Crystal & Space group & System & Method & Remark & Result & measured \\
\hline
rock-salt NaCl & Fm-3m & (110) surface, 9.9 Å film & r²SCAN+D3(BJ) & - & computed energy band gap 5.1 eV & bulk NaCl (Fm-3m): band gap = 8.6 eV (298 K) \\
Sb4Se3Te3 & P1 & - & PBE+D3(BJ) & - & a 4.147 Å; unit cell dimension b 7.169 Å; c lattice constant 9.988 Å & - \\
ordered Zr$_{0.25}$Ti$_{0.75}$Si$_2$ & Amm2 & Si-site Ge (Ge$_{Si}$) (next to 2 Si, 4 Ti and 2 Zr), on 1 of 24 sublattice sites & GGA-PBEsol & - & ΔE$_{sub}$ 0.3 eV & - \\
TiVO$_4$(010) surface & Pmn2$_1$ & d$_{slab}$ = 3.7 Å & r²SCAN & - & computed energy band gap 0.4 eV & - \\
CrB & Cmcm & P substituting for B, 1 in 12 & r²SCAN & - & electronic DOS in a window of about ±0.4 eV centered on the Fermi energy 0.630 states/eV per atom & - \\
Zr$_2$CN & R-3m & neutral interstitial O (O$_{i}$), 28-atom supercell, referenced to the pure elements & r²SCAN & doubtful: it includes the strain energy of another functional's geometry & E$_{form}$ -0.3 eV & - \\
ordered Sn$_{0.5}$GeSi$_{1.5}$N$_4$ & C2 & Si-site Ga (Ga$_{Si}$) (site 2 of 2), on 1 of 6 sublattice sites & r²SCAN & - & ΔE$_{sub}$ 3.2 eV & - \\
AuAgHg$_2$ & Pmm2 & Au-site Pd (Pd$_{Au}$), (001) biaxial strain ε$_∥$ = -1.5% (ordered-cell indexing), 25% Pd & revTPSS & - & electronic DOS in a window of about ±0.4 eV centered on the Fermi energy 0.311 states/eV per atom & - \\
ordered In$_{0.2}$Ga$_{0.8}$P(100) surface & Imm2 & d$_{slab}$ = 4.0 Å & HSE06@PBE & - & CBM depth below vacuum 3.4 eV & - \\
NaLaZr$_2$O$_6$ & Cmmm & - & PW91 & doubtful: it includes the strain energy of another functional's geometry & formation energy per atom -3.3 eV per atom & - \\
TiNbSi$_4$ & F222 & neutral Ti on the Nb site (Ti$_{Nb}$), periodic cell with 36 atoms & GGA-PBEsol & - & electronic DOS in a window of about ±0.4 eV centered on the Fermi energy 0.280 states/eV per atom & - \\
zinc-blende GaP & F-43m & - & revPBE & doubtful: it includes the strain energy of another functional's geometry & formation energy per atom -0.4 eV per atom & formation enthalpy = -102 kJ/mol (cubic) \\
HfTiN2 & P4/mmm & (110) surface, 6.6 Å film & DFT-LDA & - & electronic DOS in a window of about ±0.2 eV centered on the Fermi energy 0.400 states/eV per atom & - \\
Cu$_2$H & C2/m & neutral H-site vacancy (V$_{H}$), periodic cell with 36 atoms & r²SCAN+D3(BJ)-ATM & - & electronic DOS in a window of about ±0.4 eV centered on the Fermi energy 0.176 states/eV per atom & - \\
chalcopyrite AgGaS$_2$ & - & - & GGA-PBE & - & computed widest band gap in the vicinity of the Fermi level 0.977 eV; computed HOMO-LUMO energy gap ΔE$_{HL}$ 0.977 eV & band gap = 2.68 eV (chalcopyrite) \\
Au$_3$Ag$_3$Sn$_2$ & Amm2 & Au-site In (In$_{Au}$) (site 2 of 2), on 1 of 12 sublattice sites & GGA-PBEsol & doubtful: it includes the strain energy of another functional's geometry & ΔE$_{sub}$ 0.2 eV & - \\